{"compound": "N₂O adsorbed on the clean Ir(111) surface", "system": "coverage 0.98 per nm², intact", "method": "r2SCAN+rVV10", "remark": "at best metastable, as a reacted form is lower in r2SCAN+rVV10", "shortest bond from adsorbate O to surface Ir [Å]": 2.04, "shortest bond from adsorbate N to surface Ir [Å]": 1.98, "largest change in N-O bond length on adsorption [Å]": 0.158, "largest change in N-N bond length on adsorption [Å]": 0.070}